Calculated properties

compound	space group	system	theory	remark	result
C on Se's site beside C on Se's site across the layer in free-standing monolayer 2H-WSe2	-	-	r2SCAN+rVV10	such values missed their lab check	double acceptor level (-1/-2) above E_v 1.70 eV; double acceptor level (-1/-2) below E_c 0.00 eV; ε(-1/-2) − E_vac -3.65 eV
4H-silicon carbide	No. 186	defect pair of interstitial C and interstitial C, spin state with total moment 0 μB for defect charge +2 and 1 μB for defect charge +1	DFT-HSE06	-	double donor level (+2/+1) above E_v 0.33 eV; double donor level (+2/+1) below E_c 2.81 eV
AlInP2	No. 115	Ce substitutional on In	G0W0 from r2SCAN + r2SCAN relaxation energies	less sure for a partly filled d or f shell; a doubtful quasiparticle; not converged with the cell's size; not checked against measurements	donor level (+1/0) above E_v 0.46 eV
Al7BN8	No. 8	Pd substitutional on Al, ordered compound, not a random alloy, Wyckoff site 4b, 4 × N at d_avg = 1.90 Å	r2SCAN with HSE06 band edges	less sure for a partly filled d or f shell; the host's gap may be too narrow	acceptor level (0/-1) above E_v 2.51 eV; acceptor level (0/-1) below E_c 2.57 eV; double acceptor level (-1/-2) above E_v 3.15 eV; double acceptor level (-1/-2) below E_c 1.93 eV
diamond cubic Si	Fd-3m	Ge on Si's site next to Zn on Si's site, net spin 1 μB at charge -1 and 0 μB at charge -2	DFT-r2SCAN	this method missed its lab check	double acceptor level (-1/-2) above E_v 0.48 eV; double acceptor level (-1/-2) below E_c 0.29 eV
beta-silicon nitride	No. 176	defect pair of an Al substitutional on Si and a B substitutional on Si, global-minimum configuration found for each charge state	DFT-r2SCAN	the pair may not be bound; not checked against measurements	double acceptor level (-1/-2) above E_v 1.21 eV; pressure coefficient of ε(-1/-2) − E_V 2 meV/GPa; linear pressure coefficient of E_CBM − ε(-1/-2) 12 meV/GPa
2H-molybdenum ditelluride	No. 194	Li substitutional on Mo	r2SCAN+rVV10 with HSE06 band edges	a charge may not be stable	double acceptor level (-1/-2) above E_v 0.90 eV; double acceptor level (-1/-2) below E_c 0.29 eV; triple acceptor level (-2/-3) above E_v 1.04 eV; triple acceptor level (-2/-3) below E_c 0.14 eV
rhombohedral perovskite lanthanum aluminate	-	vacancy on the Al sublattice, spin state with total moment 3 μB for defect charge +2 and 2 μB for defect charge +1	DD-r2SCAN	the same atoms are lower as another defect; the spin is unsure	double donor level (+2/+1) above E_v 1.08 eV; double donor level (+2/+1) below E_c 5.16 eV